Simulation summary

Crystal  Case  Method  Remark  Result
low-density amorphous InGaZnO<sub>4</sub> (5.24 g/cm³)  H atom (of a hydroxyl; nearest O at 0.967 and 2.83 Å; its O has Zn at 2.15 Å (which has 5 O), In at 2.21 Å (6 O), In at 2.31 Å (5 O)) at interstitial H (charge -1; as a hydroxyl; nearest metals Zn at 2.6 Å, In at 2.7 Å, In at 2.7 Å, Ga at 3.0 Å and Ga at 3.3 Å)  DFT (r2SCAN)  such values missed their lab check, which had only other elements; a learned potential made the glass; metals trap two of the electrons, and in HSE06 such forms are almost never as stable as charge +1; includes a lasting rearrangement of the glass  quadrupolar coupling C_Q(²H) 0.303 MHz; asymmetry η<sub>Q</sub> of the quadrupole coupling tensor 0.02
α-quartz silica  As–Ge defect pair (As<sub>Si</sub>–Ge<sub>Si</sub>), charge +1, atom: Ge with 4 O at 1.72 to 1.80 Å, part of the defect  PBEsol ΔSCF on r2SCAN geometries  such values missed their lab check  Ge 2p core-level binding energy shift relative to substitutional Ge on the Si site in charge state 0 1.13 eV